Computed values

* YGa2Al3N6 (space group P3m1): r2SCAN heat of formation -1.18 eV/atom